Computed values

B at the Si position complexed with N at the O position (B_Si–N_O) in hafnon (HfSiO4) (charge +3, spin 1/2, about C1 symmetry, nucleus: Si with 4 O at 1.62 to 1.64 Å, 3.06 Å from the atom with the most spin) was studied in DFT-HSE06 (remark: the isotropic part lacks core polarization), where its A_iso(²⁹Si) equals 0.05 MHz and its axial spin-dipolar term b of the ²⁹Si A-tensor (A∥ = a_iso + 2b) equals -0.47 MHz. Within DD-PBE0 on HSE06 geometries, a F interstitial complexed with an O interstitial (F_i–O_i) in zinc-blende SiGe (an ordered alloy, charge 0, spin 1/2, about Cs symmetry, nucleus: Si with 1 O at 1.62 Å, 1 F at 1.69 Å and 2 Ge at 2.37 Å, 2.85 Å from the atom with the most spin) (remark: this charge is never the stable one; sensitive to the k-mesh; the isotropic part lacks core polarization) is found to have an A_iso(²⁹Si) of 1.85 MHz and an axial spin-dipolar term b of the ²⁹Si A-tensor (A∥ = a_iso + 2b) of -4.53 MHz. Within DD-PBE0 on HSE06 geometries, vanadium at the Si position complexed with a H interstitial in 4H-SiC (4H polytype, charge 0, spin 1, on the quasi-cubic site of Si, about Cs symmetry, nucleus: Si with 4 C at 1.85 to 1.93 Å, 2.76 Å from the atom with the most spin) (remark: the isotropic part lacks core polarization) is found to have an A_iso(²⁹Si) of -20.8 MHz and an axial spin-dipolar term b of the ²⁹Si A-tensor (A∥ = a_iso + 2b) of -0.84 MHz. Al at the Si position complexed with Y at the Zr position (Al_Si–Y_Zr) in zircon (ZrSiO4) (charge -1, spin 1/2, about Cs symmetry, nucleus: Si with 4 O at 1.62 to 1.63 Å, 3.51 Å from the atom with the most spin, mean of 2 alike) was studied in DD-PBE0 on HSE06 geometries (remark: the isotropic part lacks core polarization), where its A_iso(²⁹Si) equals 1.24 MHz and its axial spin-dipolar term b of the ²⁹Si A-tensor (A∥ = a_iso + 2b) equals -0.33 MHz. Within DFT-HSE06, C on Si's site next to Ge on Si's site in β-Si3N4 (P63/m) (charge -1, spin 1/2, about C1 symmetry, nucleus: Si with 4 N at 1.72 to 1.74 Å, 2.49 Å from the atom with the most spin) (remark: the isotropic part lacks core polarization) is found to have an A_iso(²⁹Si) of -60.2 MHz and an axial spin-dipolar term b of the ²⁹Si A-tensor (A∥ = a_iso + 2b) of -3.38 MHz. F at the O position complexed with Zr at the Si position (F_O–Zr_Si) in low quartz (SiO2) (charge 0, spin 1/2, about C1 symmetry, nucleus: Si with 4 O at 1.61 to 1.62 Å, 4.83 Å from the atom with the most spin) was studied in PBEsol on HSE06 geometries (remark: this charge is never the stable one; the isotropic part lacks core polarization), where its A_iso(²⁹Si) equals -47.1 MHz and its axial spin-dipolar term b of the ²⁹Si A-tensor (A∥ = a_iso + 2b) equals -2.00 MHz. Within DD-PBE0 on HSE06 geometries, a substitutional Au atom complexed with a substitutional In atom (Au_Si–In_Si) in diamond cubic Si (Fd-3m) (charge +1, spin 1/2, about Cs symmetry, nucleus: Si with 4 Si at 2.35 to 2.36 Å, 3.73 Å from the atom with the most spin, mean of 2 alike) (remark: the isotropic part lacks core polarization) is found to have an A_iso(²⁹Si) of -10.9 MHz and an axial spin-dipolar term b of the ²⁹Si A-tensor (A∥ = a_iso + 2b) of -3.87 MHz. Within PBEsol on HSE06 geometries, Co at the Si position (Co_Si) in sinoite (Si2N2O) (charge -2, spin 3/2, about C1 symmetry, nucleus: Si with 1 O at 1.64 Å and 3 N at 1.65 to 1.75 Å, 3.16 Å from the atom with the most spin) (remark: the isotropic part lacks core polarization) is found to have an A_iso(²⁹Si) of -0.98 MHz and an axial spin-dipolar term b of the ²⁹Si A-tensor (A∥ = a_iso + 2b) of -0.35 MHz. Within r2SCAN on HSE06 geometries, Al at the B position complexed with Si at the B position (Al_B–Si_B) in h-BN (P63/mmc) (at the measured lattice, charge 0, spin 1/2, about C1 symmetry, nucleus: Si with 3 N at 1.68 to 1.71 Å, part of the defect and with the most spin) (remark: the isotropic part lacks core polarization) is found to have an A_iso(²⁹Si) of -795 MHz and an axial spin-dipolar term b of the ²⁹Si A-tensor (A∥ = a_iso + 2b) of -59.2 MHz. Ge on La's site next to Si on La's site in hexagonal La2O3 (P-3m1) (charge +1, spin 1/2, about C1 symmetry, nucleus: Si with 4 O at 1.64 to 1.67 Å and 2 La at 3.24 to 3.25 Å, part of the defect, 3.73 Å from the atom with the most spin) was studied in PBEsol on HSE06 geometries (remark: this charge is never the stable one; the isotropic part lacks core polarization), where its A_iso(²⁹Si) equals -0.75 MHz and its axial spin-dipolar term b of the ²⁹Si A-tensor (A∥ = a_iso + 2b) equals -0.36 MHz.